DFT results

WSeTe in P-6m2 (biaxial ε_∥ = -1.5%, (0001) plane) was studied in r2SCAN+D3(BJ), where its lowest zone-centre optic mode frequency (negative when imaginary) equals 22.65 1/cm.

Sc5FeSb3 in P63/mcm was studied in MACE-MPA-0 (machine-learned potential) (remark: without LO-TO splitting), where its top zone-centre optical mode equals 210 1/cm.

Within rev-vdW-DF2, CuSn₂O₃ in P4/nmm is found to have an electronic DOS in a window of about ±0.4 eV centered on the Fermi energy of 0.219 states/eV per atom.

Within PBEsol, RuZrTaN₃ in P-6 is found to have a cell length a of 5.153 Å, a lattice parameter c of 2.950 Å, a density of 10.16 g cm⁻³ and an avg. NN distance r_NN of 2.112 Å.

Within PBE+D3, ordered InSe₀.₅S₀.₅ in Pmn2₁ (biaxial ε_∥ = +0.8%, (001) plane) is found to have an electron effective mass of 0.33 m₀.

Within PBEsol, NiPtCoFe in Pmmm (uniaxially strained by -0.8% along [001]) is found to have a calculated bandgap of 0.0 eV.

rock salt titanium nitride (biaxial ε_∥ = -3%, (001) plane) was studied in LDA, where its lowest zone-centre optic mode frequency (negative when imaginary) equals 509.1 1/cm.

Within r2SCAN, Cu₃Co₃Mg₂C₂ in P-4m2 (at a pressure of 7.5 GPa) is found to have a cell length a of 3.780 Å, a lattice parameter c of 7.508 Å, a density of 6.813 g cm⁻³, an avg. NN distance r_NN of 2.028 Å, a shortest bond length from Mg to its first coordination sphere of 2.591 Å and a largest Mg–ligand distance in the first coordination shell of 2.738 Å.